DFT results

GAM predicts that Ag4Al (Cmmm, orthorhombic) has a N(E) within ~0.2 eV of EF of 0.298 states/eV per atom.